| Compound | Space group | System | Method | Total magnetic moment per cell [μB] | Maximum local spin moment [μB] |
|---|---|---|---|---|---|
| orthorhombic Ga₂SrB₂O₇ | Cmcm | nitrogen atom occupying an oxygen lattice site (site 4 of 4), doped with 7.14% nitrogen | WC | 1 | 0.277 |